DFT results

formula  system  functional  Cd–N(ligand amine) distance (mean) [angstrom]  mean bond length from Cd to the ligand's alcohol OH [Å]  Cd–water bond distance (avg.) [angstrom]  number of solute–H···OH₂ hydrogen bonds to the outer waters  number of hydrogen bonds donated to the solute by outer-shell water molecules
[Cd(C2H7NO)(H2O)4]2+ cation in aqueous media  octahedral, singlet, ligand bound by 1 alcohol OH and 1 amine N, protonated at coordinated alcohol O; ligand, in any protonation state: ethanolamine  B3LYP-D4/C-PCM with 12 explicit outer waters  2.292  2.451  2.360  10  5